Calculated properties

Si0.5Ge0.5(100) 2×1 with a single H bonded to each dimer atom, etch step (*Si)2GeF2 + HF(g) → (*Si)GeF3 + *SiH (HF breaking the Ge-Si back bond; once the site has reacted with 1 HF), Ge site, starting bonds (Å): F 1.74, F 1.76, Si 2.39, Si 2.39, cell 1.22 nm² by r2SCAN+rVV10 (remark: one random arrangement of the alloy) → equilibrium length of the newly formed Ge-F bond in the optimized product structure 1.72 Å, equilibrium length of the newly formed Si-H bond in the optimized product structure 1.49 Å
H/Ge(100)-(2×1) with H-Ge-Ge-H dimers, etch step (*Ge)2(*GeH)GeF + HF(g) + NH3(g) → (*Ge)(*GeH)GeF2 + *GeH + NH3(g) (HF breaking the Ge-Ge back bond, with NH3 as the proton's relay), simulation cell of 1.28 nm² by r2SCAN+rVV10 → Ge–F distance of the newly created bond at the product geometry 1.78 Å, Ge–H distance of the newly created bond at the product geometry 1.54 Å